Within HSE06, the neutral Ge vacancy (VGe) in SrGeN2 (I-42d) (32-atom supercell, referenced to the pure elements) (remark: doubtful: it includes the strain energy of another functional's geometry) is found to have a formation energy of 8.0 eV.
Within SevenNet-l3i5 (machine-learned potential), a neutral Ge self-interstitial (Ge_{i}) in scandium monogermanide (ScGe) (Pnma) (Sc-rich limit, 32-atom supercell) is found to have a formation energy of 4.0 eV.
A neutral Mg vacancy in MgScIrPt (P4mm) (32-atom cell, from the pure elements) was studied in TM (remark: doubtful: it includes the strain energy of another functional's geometry), where its formation energy equals 3.1 eV.
The neutral Ba vacancy (VBa) in BaPtIn5 (P4/mmm) (28-atom supercell, referenced to the pure elements) was studied in MACE-MPA-0 (machine-learned potential), where its formation energy equals 1.9 eV.
Within HSE06, the neutral Nb vacancy (VNb) (next to 4 Nb and 4 W) in Nb3WMo2 (Cmmm) (24-atom supercell, referenced to the pure elements) (remark: doubtful: it includes the strain energy of another functional's geometry) is found to have a formation energy of 4.2 eV.
Within HSE06, a neutral N vacancy in Hf4TiCN4 (I4/m) (30-atom cell, from the pure elements) (remark: doubtful: it includes the strain energy of another functional's geometry) is found to have a formation energy of 3.3 eV.
Within r2SCAN+rVV10, a neutral Hf vacancy (next to 12 Co, 3 Cr and 1 Hf) in Hf3CrCo8 (R3m) (36-atom cell, from the pure elements) (remark: doubtful: it includes the strain energy of another functional's geometry) is found to have a formation energy of 4.1 eV.
Neutral antisite Pd on the Fe sublattice (PdFe) in Fe2RhPd (P4/mmm) (32-atom supercell, referenced to the pure elements) was studied in SevenNet-l3i5 (machine-learned potential), where its formation energy equals 0.0 eV.